Sn-doped HfO2 (polar phase, isolated dopant, Δμ(O) = −3 eV) / our DFT code (r2SCAN, Freysoldt) / thermal trap depth (1st electron): 0.781 eV / vertical trap depth of the first electron: 2.03 eV / binding energy Eb: 0.000 eV
complex of a 4-fold coordinated vacancy with neighboring Ti and Sr atoms in Y2O3 for Δμ(O) = −2 eV / HSE06 / thermal trap depth (1st electron): 2.26 eV / correlation energy U of the defect center: 0.351 eV / binding energy Eb: 1.52 eV
ZrO2 monovacancy (3-fold coordinated site, Δμ(O) = −4 eV) / VASP (PBEsol, Makov-Payne) / thermal trap depth (1st electron): 1.06 eV / lattice relaxation energy for the first electron: 0.931 eV / binding energy Eb: 0.000 eV